Calculated properties

Within HSE, In on Al's site in alpha-Al2O3 in R-3c (charge +1, spin 1/2, about C1 symmetry, nucleus: Al with 6 O at 1.85 to 1.97 Å, 3.23 Å from the atom with the most spin) (remark: the isotropic part lacks core polarization) is found to have an isotropic component of the aluminum-27 hyperfine interaction of -7.00 MHz and a b(²⁷Al) = (A_∥ − A_iso)/2 of 0.60 MHz.
Within PBEsol on HSE06 geometries, C at an interstitial site (Cᵢ) in wurtzite AlN in P6₃mc (charge +3, spin 1/2, about C3v symmetry, nucleus: Al with 3 N at 1.83 to 1.85 Å, 3.86 Å from the atom with the most spin, mean of 3 alike) (remark: this charge is never the stable one; a lower, rearranged state exists; the isotropic part lacks core polarization) is found to have an isotropic component of the aluminum-27 hyperfine interaction of 7.35 MHz and a b(²⁷Al) = (A_∥ − A_iso)/2 of 1.16 MHz.